{"formula": "(210) Co₂FeB surface", "sg": "Pnma", "xc": "r²SCAN", "work function [eV]": 4.36}
{"formula": "ScCoCuF₇", "sg": "C222₁", "xc": "r2SCAN+U", "formation energy [eV/atom]": -2.93}
{"formula": "In₂Zn₂Se₅", "sg": "I-4", "xc": "r2SCAN+rVV10", "density [g/cm³]": 5.40, "energy above competing phases [meV/atom]": 6, "cohesive energy [eV/atom]": 3.21}
{"formula": "Mo₄MnCoNiB₇N₇SeS₇Cl₆", "sg": "P-3", "xc": "r2SCAN+rVV10", "remark": "the magnetic order is undecided", "largest atomic moment [μB]": 4.48, "magnetisation [T]": 0.00, "lead of parallel spins over the best other order [meV per magnetic atom]": -3}
{"formula": "BiCr2O5", "sg": "P21/c", "xc": "r2SCAN, by a search for non-collinear orders", "net moment with spins free to turn [μB per formula unit]": 0.00}
{"formula": "RuInO₄", "sg": "P2₁2₁2", "xc": "r²SCAN", "density [g/cm³]": 6.69, "energy above competing phases [meV/atom]": 36, "cohesive energy [eV/atom]": 4.68}
{"formula": "Pd₂Co₃O₇", "sg": "P3", "xc": "r²SCAN", "largest atomic moment [μB]": 2.53, "magnetisation [T]": 0.11, "size of the spin polarisation at Fermi level [%]": 56, "lead of parallel spins over the best other order [meV per magnetic atom]": 4}
{"formula": "AgCoAs", "sg": "P2₁/c", "xc": "a learned potential, harmonic, on a structure that the potential relaxed and DFT didn't", "lowest optical phonon at Γ (negative if imaginary) by a learned potential [cm⁻¹]": 15, "highest phonon at Γ without the LO shift by a learned potential [cm⁻¹]": 332, "lowest phonon among the waves that double the cell (negative if imaginary) by a learned potential [cm⁻¹]": 8, "most imaginary phonon (negative, or 0 if there is none) by a learned potential [cm⁻¹]": 0, "top of the phonon spectrum by a learned potential [cm⁻¹]": 332, "mean phonon frequency by a learned potential [cm⁻¹]": 171}